[DFT-PBEsol] Fe4Se3Te in Pmm2: unit cell dimension a = 3.800 Å, b-axis length = 4.907 Å, unit-cell edge length c = 6.590 Å, density ρ = 7.944 g/cm^3, average distance from each atom to its closest neighbor = 2.444 Å, minimum first-shell distance around Fe = 2.383 Å
[DFT-PBE] Ba₂FeNbO₆ (barium ferroniobate) in P4/mmm, FM ordering: unit cell dimension a = 4.030 Å, unit-cell edge length c = 8.418 Å, density ρ = 6.308 g/cm^3, average distance from each atom to its closest neighbor = 2.157 Å
[r²SCAN+D3(BJ)] NbWS₄ in Cm: unit cell dimension a = 12.21 Å, b-axis length = 3.255 Å, unit-cell edge length c = 5.650 Å, density ρ = 6.062 g/cm^3, average distance from each atom to its closest neighbor = 2.416 Å, cell angle beta (conventional cell) = 98.96 deg
[DFT-PBEsol] GaBAs₂ in R3m: unit cell dimension a = 3.690 Å, unit-cell edge length c = 18.48 Å, density ρ = 5.266 g/cm^3, average distance from each atom to its closest neighbor = 2.177 Å, minimum first-shell distance around B = 2.064 Å, longest B–X distance (X = first-shell neighbor) = 2.223 Å
[DFT-PBEsol] ordered CuCl₀.₂₅I₀.₇₅ in Cm, at 0.5 GPa: unit cell dimension a = 15.16 Å, b-axis length = 4.114 Å, unit-cell edge length c = 7.046 Å, density ρ = 5.703 g/cm^3, average distance from each atom to its closest neighbor = 2.443 Å
[DFT-PBEsol] GeSiSb₂O in Cc, +2% [001] uniaxial strain: unit cell dimension a = 11.28 Å, b-axis length = 6.539 Å, unit-cell edge length c = 6.569 Å, density ρ = 4.939 g/cm^3, average distance from each atom to its closest neighbor = 2.081 Å, minimum first-shell distance around O = 1.657 Å
[DFT-PBEsol] W2Mo in P-3m1, +3% biaxial strain in the (0001) plane: unit cell dimension a = 4.587 Å, unit-cell edge length c = 2.665 Å, density ρ = 15.86 g/cm^3, average distance from each atom to its closest neighbor = 2.665 Å, minimum first-shell distance around W = 2.665 Å, longest W–X distance (X = first-shell neighbor) = 2.797 Å
[DFT-PBEsol] rhombohedral Sb in R-3m, -0.5% biaxial strain in the (0001) plane: unit cell dimension a = 4.305 Å, unit-cell edge length c = 11.11 Å, density ρ = 6.803 g/cm^3, average distance from each atom to its closest neighbor = 2.925 Å, minimum first-shell distance around Sb = 2.925 Å, longest Sb–X distance (X = first-shell neighbor) = 3.293 Å; vs lab value: unstrained Sb (R-3m): density = 6.6 g/cm³ (specific gravity); unstrained Sb (trigonal, R-3m): a = 4.31 Å